We ran GGA-PBEsol on the band of the antisymmetric C-H stretch of CH3 bonded to Pt (6 modes per cell) at the reacting site after the step Pt(MeCp)Me3 → C9H15Pt* + H* (Pt(MeCp)Me3 dissociates at a C-H bond of the ring's methyl) on bare (0001)-oriented Ru (1.0 nm² per periodic cell) (remark: not checked against measurements; the product may have lower forms) and found that its infrared intensity (per cell, field normal to the surface) is 32 km/mol.
When the band of the bend of CH bonded to two C and Ru (mixed with the C-C stretch of CH bonded to two C and Ru; wag of CH2 bonded to two C; the highest in wavenumber of 5 such; one mode per cell) at the reacting site after the step Si-H* + Ru(EtCp)(dmpd) → Si-Ru(EtCp)* + Hdmpd (dmpd = 2,4-dimethylpentadienyl) on Si(100)-(2×1):H with one H bonded to each Si of every dimer (1.2 nm² per periodic cell) is calculated with rev-vdW-DF2 (remark: not checked against measurements; the product may have lower forms), the infrared intensity (per cell, field normal to the surface) is 5.7 km/mol.
We ran GGA-PBEsol on the band of the O-H stretch of hydrogen-bonded OH bonded to Hf and Si (one mode per cell) at the reacting site after the step O-H* + HfCl4 → O-HfCl3* + HCl on 4H-SiC(0001):OH (1 OH per top Si) (1.0 nm² per periodic cell) (remark: not checked against measurements; an idealized termination; the product may have lower forms) and found that its infrared intensity (per cell, field normal to the surface) is 11 km/mol.
When the band of the N-H stretch of NH bonded to Hf and Si (one mode per cell) at the reacting site after the step N-H* + N-Hf(NH2)3* → (N)2Hf(NH2)2* + NH3 (earlier: HfCl4 binds at N-H and loses Cl as HCl, then NH3 replaces the grafted group's Cl with NH2, releasing HCl (three times)) on β-Si3N4(0001) functionalized with NH2 at 6.0/nm² and NH at 6.0/nm² (1.5 nm² per periodic cell) is calculated with GGA-PBEsol (remark: not checked against measurements; the product may have lower forms; rough, from few k-points), the infrared intensity (per cell, summed over both in-plane directions) is 0.1 km/mol.
We ran r2SCAN+rVV10 on the band of the O-H stretch of weakly hydrogen-bonded OH bonded to two Zn (one mode per cell) at the reacting site after the step O-H* + TiCl4 → O-TiCl3* + HCl on amorphous InGaZnO4 surface model (OH coverage = 6.9 nm⁻²) (1.2 nm² per periodic cell) (remark: not checked against measurements; one small patch, and a learned potential made the glass; the product may have lower forms) and found that its infrared intensity (per cell, field normal to the surface) is 20 km/mol.
We ran GGA-PBEsol on the band of the rock of CH3 bonded to C (mixed with the rock of CH2 bonded to C and O; the highest in wavenumber of 3 such; one mode per cell) at the reacting site after the step O-H* + SiMe3(OEt) → O-SiMe2(OEt)* + CH4 on α-cristobalite SiO2(101) surface with 4.9 single silanol groups per nm² (1.6 nm² per periodic cell) (remark: not checked against measurements; the product may have lower forms; rough, from few k-points) and found that its infrared intensity (per cell, summed over both in-plane directions) is 7.3 km/mol.
We ran GGA-PBEsol on the band of the free S-H stretch of weakly hydrogen-bonded SH2 bonded to Zn (one mode per cell) at the reacting site after the step S-H* + HfCl4 → S-HfCl3* + HCl on zinc-blende ZnS(110), with one H2S for each top Zn, a third of them split into SH and H (1.2 nm² cell) (remark: not checked against measurements; the product may have lower forms; rough, from few k-points) and found that its infrared intensity (per cell, summed over both in-plane directions) is 8.4 km/mol.
When the band of the symmetric Mo-O stretch of O bonded to C and two Mo (mixed with the Mo-C stretch of C bonded to Co, three Mo and O; one mode per cell) at the reacting site after the step CoCp(CO)2 → Co(C5H5)(CO)* + CO* on bare (110)-oriented Mo (1.1 nm² per periodic cell) is calculated with GGA-PBEsol (remark: not checked against measurements; the product may have lower forms), the infrared intensity (per cell, field normal to the surface) is 1.0 km/mol.
We ran r2SCAN+rVV10 on the band of the Zr-O stretch of O bonded to Hf and Zr (mixed with the antisymmetric Zr-O stretch of O bonded to Hf and three Zr; one mode per cell) at the reacting site after the step O-HfCl3* + H2O → O-HfCl2(OH)* + HCl (earlier: HfCl4 binds at O-H and loses Cl as HCl) on hydroxylated (-111) face of monoclinic-phase ZrO2 with bridge-bonded OH at an areal density of 4.5 nm⁻² (1.3 nm² per periodic cell) (remark: not checked against measurements; the product may have lower forms; less sure, as it couples to atoms that were held) and found that its infrared intensity (per cell, field normal to the surface) is 14 km/mol.
We ran rev-vdW-DF2 on the band of the rock of CH2 bonded to C and N (mixed with the rock of CH3 bonded to C; N-C stretch of CH3 bonded to N; the higher in wavenumber of 2 such; one mode per cell) at the reacting site after the step Hf(NEtMe)4 → Hf(NEtMe)3* + NEtMe* on bare buckled-dimer Ge(100)-p(2×2) surface (1.3 nm² per periodic cell) (remark: not checked against measurements; the product may have lower forms) and found that its infrared intensity (per cell, field normal to the surface) is 1.6 km/mol.
We ran rev-vdW-DF2 on the band of the symmetric C-H stretch of CH3 bonded to Ga (2 modes per cell) at the reacting site after the step GaMe3 → GaMe2* + Me* on bare (111)-oriented Ir (1.0 nm² per periodic cell) (remark: not checked against measurements; the product may have lower forms) and found that its infrared intensity (per cell, field normal to the surface) is 8.4 km/mol.
When the band of the bend of OH bonded to three La (mixed with the Hf-O stretch of O bonded to Hf and three La; skeletal bend at La bonded to eight O; the 2nd highest in wavenumber of 3 such; one mode per cell) at the reacting site after the step O-HfCl3* + H2O → O-HfCl2(OH)* + HCl (earlier: HfCl4 binds at O-H and loses Cl as HCl) on hydroxylated h-La2O3(0001) slab carrying 10.0 OH groups per nm² (1.2 nm² per periodic cell) is calculated with GGA-PBEsol (remark: not checked against measurements; one of several forms of this termination; the product may have lower forms; less sure, as it couples to atoms that were held), the infrared intensity (per cell, field normal to the surface) is 62 km/mol.
We ran GGA-PBEsol on the band of the bend of CH bonded to two C (mixed with the bend of CH bonded to two C and Hf; the 7th highest in wavenumber of 7 such; one mode per cell) at the reacting site after the step O-H* + Hf(MeCp)2Me(OMe) → O-Hf(MeCp)2(OMe)* + CH4 on hydroxylated (0001) surface of α-Al2O3 at a bridging OH coverage of 15.3 nm⁻² (1.4 nm² per periodic cell) (remark: not checked against measurements; the product may have lower forms; rough, from few k-points) and found that its infrared intensity (per cell, summed over both in-plane directions) is 13 km/mol.
When the band of the Si-H stretch of SiH bonded to two Ge and Si (one mode per cell) at the reacting site after the step PH3(g) → PH2* + H* (at the two atoms of one dimer (bare Si and bare Si)) on clean Si0.25Ge0.75(001) with the 2×1 reconstruction (2.5 nm² per periodic cell) is calculated with r2SCAN+rVV10 (remark: not checked against measurements; the product may have lower forms), the infrared intensity (per cell, field normal to the surface) is 13 km/mol.